F_O-doped cubic SrTiO3 (Pm-3m) at 4.17% O-site occupancy (2.1×10^21 cm^-3), periodic array of neutral dopants, at the undoped r2SCAN lattice, no spin-orbit coupling by r2SCAN meta-GGA (remark: not checked against measurements; forms that distort the whole host were lower) → shift on doping of the fourth-lowest level into which the valence band edge splits 0.006 eV, spectral weight of the fourth-lowest level into which the valence band edge splits 33 %